compound  symmetry  case  method  remark  result
CuIn₂  Fm3̄m, No. 225  -  GGA-PBEsol  without LO-TO splitting  highest Γ-point phonon frequency 159 cm⁻¹
GeTe  -  sheet  SevenNet-0 (machine-learned potential)  -  lowest Γ-point phonon frequency excluding acoustic modes (imaginary reported as negative) 53.38 cm⁻¹